{"formula": "Ge3N4", "sg": "No. 220", "case": "H in an interstitial position", "xc": "r2SCAN meta-GGA", "remark": "in a cell of 28 atoms", "volume change on inserting one H atom [Å³]": 8.9}